Calculated properties

Formula; Space group; Method; Result
Cr4NiO8Zn; #8; r2SCAN+U shifted to the HSE06 gap; "real part of the refractive index for E ∥ b at 589 nm 2.14; refractive index at 589 nm in a direction 14° from the a axis 2.15; n (λ = 589 nm, E at 21° to c) 2.16"
C17H16OS; P-1; r2SCAN+rVV10 shifted to the HSE06 gap; "n (λ = 589 nm, E at 28° to c) 1.74; principal refractive index at 589 nm (47° from b) 1.78; refractive index at 589 nm in a direction 43° from the a axis 1.92"
Y5Tc2O12; C2/m; r2SCAN shifted to the HSE06 gap; "principal refractive index at 589 nm (4° from b) 1.84; n (λ = 589 nm, E at 21° to c) 2.09; refractive index at 589 nm in a direction 39° from the a axis 2.23"
CrCuO12V4; #5; r2SCAN+U shifted to the HSE06 gap; "real part of the refractive index for E ∥ b at 589 nm 2.13; n (λ = 589 nm, E at 26° to c) 2.24; refractive index at 589 nm in a direction 46° from the a axis 2.89"
Cs2Li4BiAs; Pmm2; r2SCAN+rVV10 shifted to the HSE06 gap; "refractive index along the a axis at 589 nm 2.91; real part of the refractive index for E ∥ b at 589 nm 3.13; n (E ∥ c, λ = 589 nm) 3.26"
ordered Na0.5Li0.5AlTe2; #82; r2SCAN+rVV10 shifted to the HSE06 gap; "no(589 nm) 2.52; n (E ∥ c, λ = 589 nm) 2.50"
CuSe6F2; P-1; r2SCAN+rVV10 shifted to the HSE06 gap; "refractive index at 589 nm in a direction 5° from the a axis 2.25; principal refractive index at 589 nm (25° from b) 2.71; n (λ = 589 nm, E at 36° to c) 3.72"
La3Rb3S8U; #166; r2SCAN+rVV10 shifted to the HSE06 gap; "no(589 nm) 2.14; n (E ∥ c, λ = 589 nm) 1.95"
ClFOSn2; #67; r2SCAN shifted to the HSE06 gap; "refractive index along the a axis at 589 nm 2.37; real part of the refractive index for E ∥ b at 589 nm 2.42; n (E ∥ c, λ = 589 nm) 2.34"
ordered GeI0.5Br1.5; #12; r2SCAN+rVV10 shifted to the HSE06 gap; "refractive index at 589 nm in a direction 22° from the a axis 2.53; n (λ = 589 nm, E at 19° to c) 2.68; real part of the refractive index for E ∥ b at 589 nm 2.73"
Cs2Sr2NpO6; C2/m; r2SCAN shifted to the HSE06 gap; "refractive index along c* at a wavelength of 589 nm 1.77; refractive index along the a axis at 589 nm 1.82; real part of the refractive index for E ∥ b at 589 nm 1.83"
Ba2NiO12Te3; #166; r2SCAN+U shifted to the HSE06 gap; "no(589 nm) 1.94; n (E ∥ c, λ = 589 nm) 2.01"
C13H18ClNO2; #2; r2SCAN+rVV10 shifted to the HSE06 gap; "principal refractive index at 589 nm (15° from b) 1.55; refractive index at 589 nm in a direction 38° from the a axis 1.79; n (λ = 589 nm, E at 25° to c) 2.10"
BrMoO4Pr; #2; r2SCAN shifted to the HSE06 gap; "principal refractive index at 589 nm (3° from b) 1.93; refractive index (589 nm, nearly ⊥ bc plane) 2.06; n (λ = 589 nm, E at 18° to c) 2.11"
C6H11NO3S; #5; r2SCAN+rVV10 shifted to the HSE06 gap; "refractive index at 589 nm approximately along c* 1.57; real part of the refractive index for E ∥ b at 589 nm 1.66; refractive index at 589 nm in a direction 8° from the a axis 1.67"
CuF4Zn; #65; r2SCAN shifted to the HSE06 gap; "refractive index along the a axis at 589 nm 1.52; real part of the refractive index for E ∥ b at 589 nm 1.57; n (E ∥ c, λ = 589 nm) 1.55"
AgCl6NaTc; #163; r2SCAN shifted to the HSE06 gap; "no(589 nm) 2.19; n (E ∥ c, λ = 589 nm) 2.22"
Rb3ScNp2S6; C2/m; r2SCAN+rVV10 shifted to the HSE06 gap; "refractive index along c* at a wavelength of 589 nm 2.26; real part of the refractive index for E ∥ b at 589 nm 2.89; refractive index along the a axis at 589 nm 2.91"
HfKNaS3; #12; r2SCAN shifted to the HSE06 gap; "refractive index along c* at a wavelength of 589 nm 2.31; refractive index along the a axis at 589 nm 2.45; real part of the refractive index for E ∥ b at 589 nm 2.45"
C18H16FNO2; #4; r2SCAN+rVV10 shifted to the HSE06 gap; "n (λ = 589 nm, E at 19° to c) 1.60; real part of the refractive index for E ∥ b at 589 nm 1.86; refractive index at 589 nm in a direction 35° from the a axis 2.08"
AgTeO3; P21/c; r2SCAN shifted to the HSE06 gap; "refractive index at 589 nm in a direction 53° from the a axis 2.16; n (λ = 589 nm, E at 24° to c) 2.27; real part of the refractive index for E ∥ b at 589 nm 2.36"
C9H9F3N4O4; P-1; r2SCAN+rVV10 shifted to the HSE06 gap; "n (λ = 589 nm, E at 36° to c) 1.46; principal refractive index at 589 nm (37° from b) 1.80; refractive index at 589 nm in a direction 47° from the a axis 1.84"
GeNaP; #160; r2SCAN+rVV10 shifted to the HSE06 gap; "no(589 nm) 3.68; n (E ∥ c, λ = 589 nm) 3.24"
K2Se4TiZn; #82; r2SCAN+rVV10 shifted to the HSE06 gap; "no(589 nm) 2.66; n (E ∥ c, λ = 589 nm) 2.49"